## OH- and NH-covered beta-phase Si₃N₄(0001) (6.0 and 6.0 per nm², respectively), Zn atom (in C2H5Zn; bonded to C, and to O of the surface) of the adsorbed product of the step O-H* + ZnEt2 → O-ZnEt* + C2H6, coverage 0.67 per nm²
PBEsol ΔSCF on r²SCAN+rVV10 geometries results
remark: not checked against measurements; the surface is metastable, as it has a lower form; the product may have lower forms
Zn 2p3/2 binding-energy shift from the gas-phase ZnEt2 reference (Zn bonded to 2 C): 0.07 eV

## unfunctionalized (10-10) face of ZnO in the wurtzite structure, surface Zn atom (bonded to H and 2 O; 0.3 Å above the adsorbate-free surface's top heavy atom) beside reacted SiH4 (split into SiH3 (on O) and H (on Zn)), coverage 0.75 per nm²
r²SCAN ΔSCF on r²SCAN+rVV10 geometries results
remark: its lab check passed, but had no case like this; other products may be lower
Zn 2p3/2 relative binding energy (substrate line set to zero): 0.54 eV
Zn 2p3/2 BE shift from the substrate line (initial-state part only): 0.60 eV
Zn 2p3/2 final-state shift vs. the substrate line: -0.06 eV

## amorphous InGaZnO₄ with a surface OH density of 6.9 nm⁻², Zn atom (bonded to 2 C, and to O of the surface) of intact adsorbed ZnEt2, coverage 0.43 per nm²
HSE06 ΔSCF on r²SCAN+rVV10 geometries results
remark: its lab check passed, but had no case like this; one small patch, and a learned potential made the glass; the surface is metastable, as it has a lower form
Zn 2p3/2 relative binding energy (substrate line set to zero): 0.50 eV